Compound & Space group & Case & Method & Remark & Formation energy E_f [eV] \\
\hline
ordered Sn₀.₂₅Si₀.₂₅Ge₀.₅ & No. 160 & neutral tin on the silicon site (Sn(Si)) (site 2 of 2), relative to the pure elements, supercell of 32 atoms & PET-OMat-S (machine-learned potential) & - & -0.09 \\
ordered Hg₀.₅Cd₀.₅S₀.₅Te₀.₅ & No. 115 & neutral mercury vacancy (V(Hg)), relative to the pure elements, supercell of 32 atoms & DFT (r2SCAN) & doubtful & 1.75 \\
2H-WSe2 & P63/mmc & neutral F interstitial, under +2.4% of biaxial strain in the (0001) plane, 24-atom cell, Se-rich & r2SCAN+rVV10 & doubtful: it includes the strain energy of another functional's geometry & -0.09 \\
ordered Sc₀.₅In₀.₅N & No. 10 & neutral scandium on the indium site (Sc(In)) (site 2 of 2), relative to the pure elements, supercell of 24 atoms & DFT (r2SCAN) & doubtful: it includes the strain energy of another functional's geometry & -4.49 \\
molybdenum trisulfide & No. 74 & neutral molybdenum vacancy (V(Mo)), 32-site supercell, μ_Mo at the Mo-rich limit & PET-MAD-S 1.6 (machine-learned potential) & - & 2.81 \\
BiSb3Te4Se2 & - & neutral Sb vacancy (next to 3 Se and 3 Te) in a sheet, 20-atom cell, from the pure elements & DFT (PBE) & doubtful & 2.17 \\
ordered BaZr₀.₅Ti₀.₅O₃ & No. 225 & neutral barium vacancy (V(Ba)), relative to the pure elements, supercell of 40 atoms & LAK & doubtful: it includes the strain energy of another functional's geometry & 9.34 \\
Pb3SeTe2 & P-3m1 & neutral Pb-on-Te antisite, 24-atom cell, from the pure elements & DFT (PBE) & - & 2.34 \\
ordered In₀.₆Al₀.₄P & No. 44 & neutral aluminum vacancy (V(Al)), relative to the pure elements, supercell of 30 atoms & DFT (PBE) & doubtful: it includes the strain energy of another functional's geometry & 4.52 \\
As₃LaO₉ & No. 20 & neutral oxygen vacancy (V(O)) (site 5 of 5), relative to the pure elements, supercell of 26 atoms & PBEsol+D3 & doubtful: it includes the strain energy of another functional's geometry & 1.29 \\
ordered Ge₁.₅Si₁.₅N₄ & No. 6 & neutral germanium vacancy (V(Ge)) (site 2 of 3), relative to the pure elements, supercell of 28 atoms & PET-OMat-S (machine-learned potential) & - & 8.77 \\
Al₂B₅InN₈ & No. 119 & neutral indium on the aluminum site (In(Al)), relative to the pure elements, supercell of 32 atoms & DFT-LDA & doubtful: it includes the strain energy of another functional's geometry & 4.82 \\
F₈Mg₃Ni & No. 10 & neutral interstitial hydrogen (Hᵢ), relative to the pure elements, supercell of 24 atoms & DFT (r2SCAN) & doubtful: it includes the strain energy of another functional's geometry & 2.83 \\
HfN₃Zr₂ & No. 164 & neutral hafnium vacancy (V(Hf)), relative to the pure elements, supercell of 24 atoms & AM05 & doubtful: it includes the strain energy of another functional's geometry & 3.35 \\
zinc-blende GaP & F-43m & neutral Ga-on-P antisite, 32-atom cell, P-rich & PET-OMat-S+D3(BJ) (machine-learned potential) & - & 3.45 \\
ordered BiSbSe₁.₅Te₁.₅ & No. 2 & neutral bismuth on the antimony site (Bi(Sb)), relative to the pure elements, supercell of 30 atoms & r2SCAN+D4 & doubtful: it includes the strain energy of another functional's geometry & -0.31 \\
ordered Si₀.₁₂₅Ge₀.₈₇₅ & No. 35 & neutral silicon on the germanium site (Si(Ge)) (site 2 of 4), in-plane strain: -1% biaxial, plane: (110), cell size: 32 atoms, μ_Si at the Si-rich limit & DFT (PBEsol) & - & 0.05 \\
cupric oxide & No. 131 & neutral interstitial oxygen (Oᵢ), 32-site supercell, μ_Cu at the Cu-rich limit & PET-OMat-S (machine-learned potential) & - & 2.82 \\
antiperovskite CInY₃ & - & neutral yttrium on the indium site (Y(In)), relative to the pure elements, supercell of 35 atoms & DFT (PBEsol) & - & 3.80 \\
rhombohedral AgBiSe2 & R-3m & neutral Bi vacancy, 28-atom cell, from the pure elements & BLYP & doubtful: it includes the strain energy of another functional's geometry & 0.77 \\
2H-tungsten disulfide & - & neutral tungsten vacancy (V(W)), 24-site supercell, μ_S at the S-rich limit & PW91 & doubtful: it includes the strain energy of another functional's geometry & 3.60 \\
AgAu₃ & No. 166 & neutral silver vacancy (V(Ag)), 32-site supercell, μ_Au at the Au-rich limit & DFT (r2SCAN) & - & 0.60 \\
Ag2O3 & Fdd2 & neutral Ag vacancy, 30-atom cell, O-rich & DFT (PBEsol) & - & 3.73 \\
GaO₃Y & No. 155 & neutral gallium vacancy (V(Ga)), relative to the pure elements, supercell of 40 atoms & DFT (r2SCAN) & - & 8.38 \\